Calculations on ordered Mg₀.₅Zn₀.₂₅Hg₀.₂₅Te (space group Amm2, orthorhombic) with AK13 yield a mh* (harmonic average over directions) of 0.379 m_e. Calculations on MgTe (space group P3̄m1, trigonal) with r2SCAN+D3(BJ) yield a mh* (harmonic average over directions) of 0.447 m_e, a GH of 9.54 GPa, an E_VRH of 25.07 GPa, a C11 of 53.35 GPa and a C12 of 30.05 GPa. With r2SCAN+rVV10, we obtain for W₃S₂Se₂Te₂ (space group P3m1, trigonal) (1.5 GPa) a mh* (harmonic average over directions) of 0.972 m_e. Calculations on ordered LiCl₀.₅I₀.₂₅Br₀.₂₅ (space group I4̄, tetragonal) with DFT-r2SCAN (remark: doubtful) yield a mh* (harmonic average over directions) of 2.005 m_e. With DFT-r2SCAN, we obtain for an atomically thin sheet of SnS₂ (-1.2% in-plane biaxial strain) a mh* (harmonic average over directions) of 0.455 m_e, a total energy per atom referenced to zero strain of 3.741 meV/atom and an average in-plane stress (tensile positive) of -1.260 N/m. With LAK, we obtain for Ce₂HfO₆ (space group P3̄m1, trigonal) (uniaxial [0001] strain of -3%) a mh* (harmonic average over directions) of 1.835 m_e, a total energy per atom referenced to zero strain of 6.549 meV/atom and a uniaxial stress (+ tensile, − compressive) of -5.221 GPa. Calculations on C₆H₆INO (space group P2₁, monoclinic) (0.5 GPa) with rVV10 yield a mh* (harmonic average over directions) of 1.445 m_e. Calculations on C₆H₈Cl₂N₂Ni (space group P2/c, monoclinic) with HSE12s+SOC (remark: doubtful) yield a mh* (harmonic average over directions) of 7.004 m_e. Calculations on RbBrF2 (space group R-3m) with SCAN yield a mh* (harmonic average over directions) of 2.717 m_e. Calculations on KTaO₂ (space group R3m, rhombohedral) with DFT-r2SCAN yield a mh* (harmonic average over directions) of 0.550 m_e. With DFT-PBEsol, we obtain for Al₂GeS (space group I4̄2d, tetragonal) (6 GPa) a mh* (harmonic average over directions) of 0.517 m_e and a median optical transition energy E_med of 3.761 eV. With BEEF-vdW, we obtain for MgHgZnCdS4 (space group Cm) a mh* (harmonic average over directions) of 0.340 m_e. Calculations on Zn₄AtI₇ (space group Cm, monoclinic) with DFT-r2SCAN (remark: doubtful) yield a mh* (harmonic average over directions) of 0.716 m_e. With DFT-r2SCAN, we obtain for Sn2OF2 (space group P42/nmc) a mh* (harmonic average over directions) of 1.306 m_e. With r2SCAN+D3(BJ), we obtain for LiBi₄Ta₃O₁₄ (space group C2/c, monoclinic) a mh* (harmonic average over directions) of 1.266 m_e. Calculations on LiCa2AgCl6 (space group R3) with DFT-r2SCAN (remark: doubtful) yield a mh* (harmonic average over directions) of 4.029 m_e. Calculations on Si₂C₃ (space group C2/m, monoclinic) (uniaxial [100] strain of +1%) with DFT-PBEsol yield a mh* (harmonic average over directions) of 0.420 m_e, a total energy per atom referenced to zero strain of 1.195 meV/atom and a uniaxial stress (+ tensile, − compressive) of 3.955 GPa. With r2SCAN+D3(BJ), we obtain for C₇H₃F₂N (space group P2₁/m, monoclinic) (4 GPa) (remark: doubtful) a mh* (harmonic average over directions) of 2.205 m_e. Calculations on Li5AsO5 (space group C2/m) with DFT-HSE06 (remark: doubtful) yield a mh* (harmonic average over directions) of 1.995 m_e. Calculations on SrGeF₆ (space group Fm3̄m, cubic) with DFT-r2SCAN (remark: doubtful) yield a mh* (harmonic average over directions) of 6.626 m_e. Calculations on GaAl₂As₃ (space group P3m1, trigonal) with GLLB-SC yield a mh* (harmonic average over directions) of 0.211 m_e. Calculations on CaGeO3 wollastonite (space group P-1) with DFT-r2SCAN (remark: doubtful) yield a mh* (harmonic average over directions) of 4.500 m_e. With r2SCAN+D3(BJ), we obtain for RuN₃O₃I (space group P6₃mc, hexagonal) (remark: doubtful) a mh* (harmonic average over directions) of 3.461 m_e. Calculations on Cs₂Cu₂HfTe₄ (space group C222, orthorhombic) with DFT-r2SCAN yield a mh* (harmonic average over directions) of 1.019 m_e and a median optical transition energy E_med of 4.623 eV.